{"compound": "trigonal Mg2Cd3HgTe6", "space_group": "P3m1", "method": "DFT (LDA)", "hole mass (harmonic mean over directions) [m_e]": 0.156}